First-principles data

## orthorhombic YSc2PtGa3Ge2 (Amm2)
r2SCAN+SOC results
density of states within about 0.2 eV of the Fermi level: 0.435 states/eV per atom

## tetragonal Zr5Ru4Cu (P4/mmm)
r2SCAN+SOC results
density of states within about 0.2 eV of the Fermi level: 0.432 states/eV per atom

## La2AsSe (I41/amd)
rev-vdW-DF2 results
density of states within about 0.2 eV of the Fermi level: 0.360 states/eV per atom

## rhombohedral V2WMo2(0001) (R-3m), thickness t = 17.7 Å
DFT-PBEsol results
density of states within about 0.2 eV of the Fermi level: 0.757 states/eV per atom

## rock-salt YSe(001), thickness t = 11.4 Å
DFT-PBEsol results
density of states within about 0.2 eV of the Fermi level: 0.520 states/eV per atom

## TiNbRu3Al (Amm2), (010) surface, 6.4 Å film
vdW-DF-cx results
density of states within about 0.2 eV of the Fermi level: 0.671 states/eV per atom

## Au7Cu2 (P-62m), (10-10) surface, 13.3 Å film
DFT-PBEsol results
density of states within about 0.2 eV of the Fermi level: 0.282 states/eV per atom

## Mg2IrAl3 (P63/mmc), (10-10) surface, 4.5 Å film
DFT-PBEsol results
density of states within about 0.2 eV of the Fermi level: 0.587 states/eV per atom

## güggenite (MgCu2O3), (010) slab, thickness t = 9.3 Å
LDA+U results
density of states within about 0.2 eV of the Fermi level: 0.556 states/eV per atom

## tetragonal Sc5Co4Pd(110) (P4/mmm), thickness t = 6.5 Å
DFT-r2SCAN results
density of states within about 0.2 eV of the Fermi level: 0.848 states/eV per atom

## cubic Ti2FeIr(110) (Fm-3m), thickness t = 4.3 Å
rMS-RPBEl results
remark: doubtful
density of states within about 0.2 eV of the Fermi level: 0.911 states/eV per atom
spin polarisation near the Fermi level: -27.65 %
largest spin moment on one atom: 1.655 μB

## tetragonal Sc5Ag4In(110) (P4/mmm), thickness t = 9.6 Å
DFT-r2SCAN results
density of states within about 0.2 eV of the Fermi level: 0.877 states/eV per atom

## tetragonal TaMo6 (I4/mmm)
HISS results
density of states within about 0.2 eV of the Fermi level: 0.292 states/eV per atom

## Sc2C (P-3m1), (10-10) surface, 14.2 Å film
DFT-HSE06 results
density of states within about 0.2 eV of the Fermi level: 0.601 states/eV per atom

## trigonal Sr2NiCu3Si2 (P3m1)
SCAN+rVV10 results
density of states within about 0.2 eV of the Fermi level: 0.376 states/eV per atom

## hexagonal Ti3Ir2NiGa3 (P-62m)
vdW-DF-cx results
density of states within about 0.2 eV of the Fermi level: 0.339 states/eV per atom